DFT results

formula & system & functional & remark & O 1s binding energy shift in the initial-state approximation, relative to the O mean in the pristine film [eV] & initial-state ΔBE(O 1s) vs. the same atom without the defect [eV] \\
\hline
low-density a-InGaZnO₄ (ρ = 5.24 g/cm³) & O atom (bonded to 1 In, 1 Ga and 2 Zn; to 1 In, 1 Ga and 1 Zn without the defect; 3.91 Å from the defect) at an O vacancy holding one H (charge +1; as H on metal; the missing O was bonded to 1 In and 2 Zn; nearest metals In at 1.9 Å, Zn at 2.2 Å, Zn at 2.3 Å, Zn at 3.3 Å and In at 4.1 Å) & DFT-r2SCAN & not checked against measurements; a learned potential made the glass; includes a lasting rearrangement of the glass; without the cell's charged background, about 0.2 eV higher per unit of positive charge; with the core hole its sign may differ & -0.15 & 0.09 \\